[PBEsol] Ru-Fe-Pd compound RuFe₂Pd [P4/mmm] (remark: doubtful): volume = 13 Å³/atom